Calculated properties

Q: What does LAK ΔSCF on r2SCAN geometries give for a hydroxyl's O at interstitial H (charge -1; with two electrons trapped on metals) in amorphous mixed oxide of indium, gallium and zinc in the atomic proportions 4:1:1 (remark: a learned potential made the glass; some sites may ionize in a larger cell; some sites aren't minima in HSE06; most sites include a lasting rearrangement of the glass; most sites are probably less stable than at charge +1)?
A: The dispersion (1 s.d.) of oxygen 1s core-level shifts among 30 sites is 0.56 eV.